Computed values

Within DFT (PBEsol), Ti₃Co₃Ge₂Si in No. 174 is found to have a cell volume per atom of 13.0 Å3/atom.